{"compound": "CuFe5Se6", "space_group": "R-3", "method": "r2SCAN", "density of states within about 0.4 eV of the Fermi level [states/eV per atom]": 0.834, "spin polarisation near the Fermi level [%]": -30.66, "largest spin moment on one atom [μB]": 3.000}
{"compound": "NbW3Se8", "space_group": "Pmm2", "system": "+3.6% uniaxial strain along [100]", "method": "PBE+D3(BJ)", "density of states within about 0.4 eV of the Fermi level [states/eV per atom]": 0.260, "energy relative to the unstrained cell [meV/atom]": 12.81, "uniaxial stress, positive in tension [GPa]": 5.525}
{"compound": "Al4Ga4N7As", "space_group": "Pm", "method": "r2SCAN", "density of states within about 0.4 eV of the Fermi level [states/eV per atom]": 0.047}
{"compound": "AlBN2", "space_group": "P3m1", "system": "at 3 GPa", "method": "PBEsol", "remark": "doubtful", "density of states within about 0.4 eV of the Fermi level [states/eV per atom]": 0.252}
{"compound": "GeBi3InTe7", "space_group": "P3m1", "method": "LDA", "density of states within about 0.4 eV of the Fermi level [states/eV per atom]": 0.165}
{"compound": "RuC2", "space_group": "Immm", "system": "on the lattice of RuB2", "method": "PBEsol", "density of states within about 0.4 eV of the Fermi level [states/eV per atom]": 0.336}
{"compound": "Ti3NbO8", "space_group": "C2/m", "system": "+2.4% axial strain along [100] at fixed cross-section", "method": "revPBE", "remark": "doubtful", "density of states within about 0.4 eV of the Fermi level [states/eV per atom]": 0.363}
{"compound": "molybdenum monocarbide", "space_group": "P6_3/mmc", "method": "PBEsol", "density of states within about 0.4 eV of the Fermi level [states/eV per atom]": 0.357}
{"compound": "WTaHfC3", "space_group": "C2/c", "method": "optB88-vdW", "density of states within about 0.4 eV of the Fermi level [states/eV per atom]": 0.356}
{"compound": "Ni3La7", "space_group": "P6_3mc", "method": "r2SCAN", "density of states within about 0.4 eV of the Fermi level [states/eV per atom]": 1.023}
{"compound": "Co2ReWP2", "space_group": "Pmn2_1", "method": "rSCAN", "density of states within about 0.4 eV of the Fermi level [states/eV per atom]": 0.657}
{"compound": "Zr3NbO8", "space_group": "R-3m", "system": "pressurized to 2.5 GPa", "method": "PBE", "remark": "doubtful: the average over energy may be far from the value at the Fermi level itself, and can even change the other way", "density of states within about 0.4 eV of the Fermi level [states/eV per atom]": 0.318}
{"compound": "Ti7ZrSi8", "space_group": "Pmmm", "method": "LDA", "density of states within about 0.4 eV of the Fermi level [states/eV per atom]": 0.574}
{"compound": "MoWNb2S8", "space_group": "P3m1", "system": "+2% isotropic strain within the (0001) plane", "method": "GFN1-xTB (tight binding)", "remark": "doubtful: it relaxed to a cell whose proportions differ from the given one's by over 8%", "density of states within about 0.4 eV of the Fermi level [states/eV per atom]": 0.486, "energy relative to the unstrained cell [meV/atom]": 7.592, "mean in-plane stress, positive in tension [GPa]": 3.325}
{"compound": "WMo2ReS8", "space_group": "Pmm2", "system": "+2.4% uniaxial strain along [010]", "method": "r2SCAN", "density of states within about 0.4 eV of the Fermi level [states/eV per atom]": 0.223}
{"compound": "NbTa6C7", "space_group": "Immm", "system": "-0.5% isotropic strain within the (001) plane", "method": "r2SCAN", "density of states within about 0.4 eV of the Fermi level [states/eV per atom]": 0.305, "energy relative to the unstrained cell [meV/atom]": 1.275, "mean in-plane stress, positive in tension [GPa]": -3.655}